First-principles data

With PBEsol ΔSCF on r2SCAN geometries, we obtain for antisite gallium on the zinc sublattice paired with zinc-site magnesium (Ga_Zn–Mg_Zn) in monoclinic IGZO (P2/m) (Ga and Zn ordered in rows, charge +1, atom: Mg with 5 O at 1.96 to 2.20 Å, part of the defect) (remark: such values missed their lab check, which had only other elements; the frozen core may make Mg's shifts 10 to 20% too large) a Mg 2p XPS chemical shift vs. Mg on the Zn site (q = 0) of 0.35 eV.